Computed values

We ran PET-OMat-S (machine-learned potential) on a (100) slab of KNaMoO$_{2}$F$_{4}$ [P4/nmm, #129] (9.0 Å thick) and found that its surface energy is 0.22 J m-2.